compound & space group & functional & sizes of the largest moments within atomic spheres (Gd) [μB] & sizes of the largest moments within atomic spheres (Mo) [μB] \\
\hline
LiGd2MoO6 & C2/m & HSE & 6.87 & 0.49 \\